{"compound": "TaCu3", "space_group": "P4/mmm", "system": "neutral Cu vacancy (13-fold site), 32-atom cell", "method": "PBEsol", "D(E) averaged from about 0.4 eV below to about 0.4 eV above EF [states/eV per atom]": 0.607}
{"compound": "Sc4GaN3", "space_group": "P63/mmc", "system": "tungsten dopant on a scandium site (3-fold site), 3.12% W-doped", "method": "r²SCAN+SOC", "D(E) averaged from about 0.4 eV below to about 0.4 eV above EF [states/eV per atom]": 0.205}